compound & system & method & remark & d_O-Ga [Å] & d_O-In [Å] & substrate–adsorbate bond distance d(O–Sn) [Å] \\
\hline
amorphous InGaZnO4 bearing 6.9 OH groups per square nanometer & surface O atom (bonded to Ga and In, and to Sn of the adsorbate; 0.3 Å below the adsorbate-free surface's top heavy atom) beside the adsorbed product of the step O-SnBr3* + H2O → O-SnBr2(OH)* + HBr (earlier: SnBr4 binds at O-H and loses Br as HBr), coverage 0.86 per nm² & r²SCAN+rVV10 & one small patch, and a learned potential made the glass; the surface is metastable, as it has a lower form; the product may have lower forms & 1.89 & 2.06 & 2.10 \\